* clean Cu(111) surface, C atom (in CH3; bonded to 3 H, and to 3 Cu of the surface) of the adsorbed product of the step Pt(MeCp)Me3 → Pt(MeCp)Me2* + Me*, 1.14 nm⁻² coverage: RPBE ΔSCF on r²SCAN+rVV10 geometries (remark: not checked against measurements; the product may have lower forms) core-level C 1s binding-energy shift (relative to C bonded to 3 H and C in gaseous Pt(MeCp)Me3, after adding the adsorbate-free surface's work function) -2.26 eV
* clean (101) face of TiO2 in the anatase structure, C atom (bonded to H, C and S; one of 2 alike) of intact adsorbed thiophene, 0.86 nm⁻² coverage: r²SCAN ΔSCF on r²SCAN+rVV10 geometries (remark: not checked against measurements) core-level C 1s binding-energy shift (relative to C bonded to H, C and S in gaseous thiophene) -0.49 eV, initial-state part of the C 1s shift (relative to C bonded to H, C and S in gaseous thiophene) 0.70 eV, final-state (screening) part of the C 1s shift (relative to C bonded to H, C and S in gaseous thiophene) -1.19 eV
* bare (010) β-Ga2O3, C atom (bonded to 3 H and Si; one of 3 alike) of intact adsorbed SiMe3Cl, 0.73 nm⁻² coverage: HSE06 ΔSCF on r²SCAN+rVV10 geometries (remark: not checked against measurements; the surface is metastable, as it has a lower form; at best metastable, as a reacted form is lower) shift of the carbon 1s binding energy from that of carbon bonded to 3 H and one Si in trimethylsilyl chloride vapour 0.70 eV
* Ge(100)-(2×1), with one OH and one H on each dimer, and every OH on the same side of the row, C atom (in C8H25HfN4; bonded to 3 H and N; C-N 1.45 Å; one of 4 alike) of reacted Hf(NMe2)4 (turned into C8H26HfN4O (with H2O from the slab, on Ge and O)), coverage 0.78 per nm²: PBEsol ΔSCF on r²SCAN+rVV10 geometries (remark: not checked against measurements; other products may be lower) core-level C 1s binding-energy shift relative to C bonded to 3 H and N in gaseous Hf(NMe2)4, a mean over 8 such atoms -1.14 eV
* bare, unpassivated (100) TiN, C atom (in CH3; bonded to 3 H, and to Ti of the surface) of the adsorbed product of the step InMe3 → InMe2* + Me*, 0.86 nm⁻² coverage: RPBE ΔSCF on r²SCAN+rVV10 geometries (remark: not checked against measurements; the product may have lower forms) chemical shift ΔE_b of the C 1s core level, vacuum-referenced by adding the adsorbate-free surface's work function, relative to C bound to 3 H and In in an isolated In(CH3)3 molecule -3.76 eV
* bare Co(0001), C atom (in C2H5; bonded to 2 H and C, and to 3 Co of the surface; one of 2 alike) of the adsorbed product of the step ZnEt* → Zn* + Et* (earlier: ZnEt2 dissociates at its bond to Et), coverage 1.19 per nm²: RPBE ΔSCF on r²SCAN+rVV10 geometries (remark: not checked against measurements; the product may have lower forms) ΔBE (C 1s, adsorbate-free surface WF added) vs. C bonded to 3 H and C in DEZn gas -1.41 eV
* SiO2/4H-SiC(11-20) structure after nitridation, C atom (bonded to 1 H at 1.11 Å and 3 Si at 1.92 to 1.93 Å; bonded to the added H; 2.3 Å into the 4H-SiC from the interface) at interstitial H (charge +1; 3.3 Å into the 4H-SiC from the interface) in a stack: r²SCAN ΔSCF on HSE06 geometries (remark: atoms' shifts narrowly missed their lab check; one small model of the interface) C 1s core-level shift relative to the same atom in the defect-free structure 1.67 eV
* low-cristobalite SiO2 (101) facet terminated by single silanols at 4.9/nm², C atom (in C3H9OSi; bonded to 3 H and Si; one of 2 alike) of the adsorbed product of the step O-SiMe3* + H2O2 → O-SiMe2(OMe)* + H2O (earlier: SiMe3(NMe2) binds at O-H and loses NMe2 as HNMe2), 0.61 nm⁻² coverage: PBEsol ΔSCF on r²SCAN+rVV10 geometries (remark: not checked against measurements; the product may have lower forms) C 1s core-level shift (CLS) from the C site with 3 H and one Si as nearest neighbors in an isolated DMATMS molecule 0.16 eV